Calculated properties

Formula & Space group & System & Functional & Remark & Equilibrium activation energy of diffusion by Pd vacancies, from its most stable site (Pd-rich) [eV] & Equilibrium activation energy of diffusion by Pd vacancies, from its most stable site (Si-rich) [eV] \\
\hline
Pd2Si & P-62m & dissolved Ru, rich limits set by the pure elements or spontaneous vacancies, ignoring other compounds & PBEsol on r²SCAN geometries & the same calculation in r2SCAN missed its lab check & 3.12 & 1.97 \\